Relaxed structures from a DFT study of P on Ge's site next to interstitial O in Ge (Fd-3m); at the measured lattice

They can include metastable forms, forms that only their symmetry keeps from distorting, and reference structures, such as a clean host or a free molecule. Many lattices were held, and may come from another functional. Learned potentials proposed many of the starting structures, and made any amorphous part.

A supercell with the defect (63 Ge, 1 O and 1 P atoms, charge +1), relaxed in r2SCAN:
65
Lattice="-11.3141 0.0001 0 -0.0001 11.3155 0 0 0 -11.3156" pbc="T T T"
Ge -7.836 9.159 -10.661
Ge -10.632 0.71 -10.601
Ge -7.787 3.548 -10.621
Ge -2.056 3.614 -10.581
Ge -10.61 6.379 -10.605
Ge -4.959 6.356 -10.612
Ge -2.159 9.233 -10.616
Ge -4.684 0.967 -10.35
Ge -6.411 2.162 -9.151
Ge -0.683 2.152 -9.174
Ge -9.189 4.968 -9.204
Ge -3.528 4.976 -9.183
Ge -6.346 7.807 -9.228
Ge -0.741 7.791 -9.226
Ge -9.199 10.625 -9.215
Ge -3.423 10.654 -9.071
Ge -7.792 0.693 -7.766
Ge -4.928 3.536 -7.774
Ge -10.582 3.556 -7.766
Ge -7.765 6.377 -7.802
Ge -2.121 6.385 -7.77
Ge -10.62 9.177 -7.808
Ge -4.949 9.224 -7.794
Ge -2.027 0.742 -7.683
Ge -9.19 2.119 -6.352
Ge -6.358 4.934 -6.386
Ge -0.71 4.955 -6.368
Ge -9.217 7.758 -6.401
Ge -3.547 7.8 -6.376
Ge -6.368 10.605 -6.366
Ge -3.513 2.14 -6.339
Ge -0.657 10.595 -6.32
Ge -4.948 0.707 -4.964
Ge -4.929 6.323 -4.995
Ge -10.618 6.357 -4.954
Ge -7.808 9.17 -5.001
Ge -10.588 0.71 -4.918
Ge -7.769 3.518 -4.938
Ge -2.107 3.55 -4.927
Ge -2.147 9.2 -4.935
Ge -6.438 7.668 -3.655
Ge -6.329 2.107 -3.52
Ge -0.723 2.104 -3.52
Ge -9.216 4.92 -3.548
Ge -3.522 4.964 -3.525
Ge -0.73 7.771 -3.549
Ge -9.196 10.565 -3.548
Ge -3.576 10.62 -3.514
Ge -5.037 9.054 -2.271
Ge -7.787 0.663 -2.138
Ge -2.148 0.71 -2.09
Ge -10.607 3.507 -2.116
Ge -4.937 3.551 -2.108
Ge -7.811 6.328 -2.138
Ge -2.135 6.39 -2.1
Ge -10.643 9.186 -2.136
P -6.519 10.348 -0.933
Ge -9.234 7.753 -0.752
Ge -9.186 2.092 -0.684
Ge -3.446 2.237 -0.688
Ge -6.37 4.954 -0.717
Ge -0.673 4.982 -0.714
Ge -3.59 7.809 -0.701
Ge -0.717 10.613 -0.709
O -5.303 10.965 -0.156

A supercell with the defect (63 Ge, 1 O and 1 P atoms, charge +1), relaxed in HSE06:
65
Lattice="-11.3141 0.0001 0 -0.0001 11.3155 0 0 0 -11.3156" pbc="T T T"
Ge -7.836 9.154 -10.664
Ge -10.627 0.707 -10.602
Ge -7.785 3.544 -10.618
Ge -2.055 3.609 -10.587
Ge -10.608 6.376 -10.603
Ge -4.956 6.355 -10.609
Ge -2.156 9.227 -10.613
Ge -4.683 0.973 -10.349
Ge -0.686 2.146 -9.179
Ge -9.191 4.96 -9.202
Ge -3.524 4.971 -9.186
Ge -6.348 7.803 -9.226
Ge -0.735 7.79 -9.221
Ge -9.192 10.623 -9.216
Ge -6.404 2.173 -9.143
Ge -3.429 10.648 -9.075
Ge -7.785 0.694 -7.769
Ge -10.589 3.548 -7.768
Ge -4.929 3.546 -7.766
Ge -7.771 6.374 -7.8
Ge -2.118 6.378 -7.772
Ge -10.616 9.181 -7.805
Ge -4.949 9.217 -7.789
Ge -2.033 0.738 -7.689
Ge -9.19 2.117 -6.359
Ge -6.36 4.942 -6.379
Ge -0.707 4.953 -6.366
Ge -9.214 7.762 -6.399
Ge -3.541 7.793 -6.376
Ge -6.364 10.606 -6.366
Ge -3.517 2.137 -6.343
Ge -0.657 10.599 -6.322
Ge -4.947 0.706 -4.961
Ge -4.93 6.328 -4.988
Ge -10.614 6.359 -4.952
Ge -7.805 9.172 -5
Ge -10.588 0.712 -4.92
Ge -7.773 3.519 -4.942
Ge -2.111 3.546 -4.931
Ge -2.143 9.197 -4.938
Ge -6.435 7.677 -3.646
Ge -9.202 10.561 -3.551
Ge -6.334 2.107 -3.524
Ge -0.719 2.108 -3.523
Ge -9.211 4.923 -3.547
Ge -3.527 4.957 -3.527
Ge -0.727 7.771 -3.548
Ge -3.571 10.619 -3.517
Ge -5.035 9.065 -2.259
Ge -7.796 0.661 -2.145
Ge -2.141 0.708 -2.095
Ge -10.606 3.512 -2.117
Ge -4.942 3.546 -2.109
Ge -7.805 6.327 -2.135
Ge -2.136 6.385 -2.105
Ge -10.644 9.184 -2.132
P -6.53 10.355 -0.935
Ge -9.233 7.75 -0.754
Ge -9.185 2.094 -0.687
Ge -3.444 2.234 -0.695
Ge -6.366 4.953 -0.713
Ge -0.672 4.984 -0.714
Ge -3.587 7.806 -0.702
Ge -0.715 10.611 -0.706
O -5.348 11.013 -0.153

A supercell with the defect (63 Ge, 1 O and 1 P atoms, charge +1), relaxed in PBEsol:
65
Lattice="-11.3141 0.0001 0 -0.0001 11.3155 0 0 0 -11.3156" pbc="T T T"
Ge -7.838 9.168 -10.661
Ge -10.632 0.71 -10.599
Ge -7.794 3.552 -10.623
Ge -2.06 3.615 -10.587
Ge -10.608 6.381 -10.603
Ge -4.959 6.357 -10.608
Ge -2.167 9.234 -10.615
Ge -4.682 0.97 -10.349
Ge -6.424 2.157 -9.158
Ge -0.693 2.151 -9.181
Ge -9.194 4.967 -9.199
Ge -3.53 4.973 -9.184
Ge -6.355 7.807 -9.229
Ge -0.746 7.79 -9.229
Ge -9.199 10.627 -9.209
Ge -3.423 10.654 -9.063
Ge -7.793 0.693 -7.759
Ge -4.934 3.528 -7.783
Ge -10.592 3.551 -7.77
Ge -7.77 6.376 -7.798
Ge -2.12 6.379 -7.77
Ge -10.623 9.175 -7.81
Ge -4.952 9.219 -7.793
Ge -2.022 0.741 -7.676
Ge -9.195 2.122 -6.354
Ge -6.357 4.933 -6.389
Ge -0.708 4.955 -6.366
Ge -9.219 7.761 -6.4
Ge -3.544 7.797 -6.379
Ge -6.363 10.606 -6.364
Ge -3.518 2.138 -6.344
Ge -0.646 10.595 -6.313
Ge -4.947 0.708 -4.961
Ge -4.925 6.319 -4.998
Ge -10.616 6.36 -4.951
Ge -7.809 9.175 -5.003
Ge -10.581 0.712 -4.908
Ge -7.777 3.525 -4.942
Ge -2.112 3.548 -4.933
Ge -2.147 9.199 -4.938
Ge -6.442 7.663 -3.665
Ge -6.335 2.114 -3.529
Ge -0.725 2.107 -3.524
Ge -9.214 4.927 -3.542
Ge -3.52 4.963 -3.525
Ge -0.73 7.773 -3.548
Ge -9.187 10.566 -3.535
Ge -3.573 10.62 -3.514
Ge -5.036 9.049 -2.279
Ge -7.775 0.668 -2.126
Ge -2.145 0.711 -2.091
Ge -10.609 3.509 -2.119
Ge -4.943 3.552 -2.114
Ge -7.807 6.333 -2.131
Ge -2.134 6.39 -2.098
Ge -10.646 9.189 -2.134
P -6.508 10.344 -0.931
Ge -9.235 7.76 -0.753
Ge -9.189 2.095 -0.685
Ge -3.45 2.24 -0.697
Ge -6.367 4.955 -0.714
Ge -0.669 4.984 -0.714
Ge -3.593 7.809 -0.703
Ge -0.717 10.613 -0.705
O -5.257 10.931 -0.153

A supercell with the defect (63 Ge, 1 O and 1 P atoms, charge +1), relaxed in RPBE:
65
Lattice="-11.3141 0.0001 0 -0.0001 11.3155 0 0 0 -11.3156" pbc="T T T"
Ge -7.835 9.174 -10.66
Ge -10.632 0.711 -10.599
Ge -7.797 3.554 -10.625
Ge -2.056 3.62 -10.588
Ge -10.606 6.384 -10.6
Ge -4.958 6.358 -10.608
Ge -2.173 9.237 -10.616
Ge -4.68 0.977 -10.343
Ge -6.435 2.153 -9.16
Ge -0.693 2.152 -9.18
Ge -9.192 4.969 -9.196
Ge -3.531 4.972 -9.183
Ge -6.354 7.81 -9.23
Ge -0.752 7.791 -9.232
Ge -9.199 10.627 -9.208
Ge -3.42 10.658 -9.055
Ge -7.795 0.69 -7.755
Ge -4.938 3.523 -7.789
Ge -10.59 3.552 -7.769
Ge -7.766 6.379 -7.797
Ge -2.121 6.379 -7.769
Ge -10.626 9.175 -7.814
Ge -4.953 9.221 -7.794
Ge -2.015 0.743 -7.669
Ge -9.196 2.122 -6.352
Ge -6.357 4.93 -6.392
Ge -0.708 4.955 -6.365
Ge -9.222 7.762 -6.403
Ge -3.544 7.8 -6.38
Ge -6.362 10.605 -6.361
Ge -3.52 2.139 -6.345
Ge -0.64 10.593 -6.308
Ge -4.946 0.708 -4.961
Ge -4.921 6.314 -5.004
Ge -10.615 6.36 -4.95
Ge -7.814 9.176 -5.004
Ge -10.577 0.712 -4.903
Ge -7.775 3.526 -4.942
Ge -2.113 3.549 -4.932
Ge -2.147 9.202 -4.937
Ge -6.449 7.653 -3.675
Ge -6.334 2.113 -3.528
Ge -0.73 2.103 -3.524
Ge -9.215 4.925 -3.542
Ge -3.52 4.964 -3.523
Ge -0.731 7.773 -3.549
Ge -9.183 10.567 -3.529
Ge -3.576 10.617 -3.512
Ge -5.041 9.04 -2.289
Ge -7.77 0.671 -2.122
Ge -2.149 0.708 -2.089
Ge -10.61 3.505 -2.121
Ge -4.944 3.553 -2.115
Ge -7.809 6.332 -2.13
Ge -2.133 6.392 -2.095
Ge -10.647 9.19 -2.134
P -6.506 10.342 -0.935
Ge -9.233 7.763 -0.751
Ge -9.189 2.095 -0.686
Ge -3.449 2.244 -0.697
Ge -6.367 4.956 -0.713
Ge -0.663 4.987 -0.717
Ge -3.596 7.811 -0.706
Ge -0.718 10.613 -0.703
O -5.236 10.917 -0.162
